{"formula": "ordered Nb0.25Ta0.75", "sg": "P2/m, No. 10", "xc": "PBEsol", "average distance from the Ta site to its 8 nearest neighbors [Å]": 2.842}
{"formula": "TaMo3", "sg": "P2/m", "xc": "PBEsol", "average distance from the Ta site to its 8 nearest neighbors [Å]": 2.746}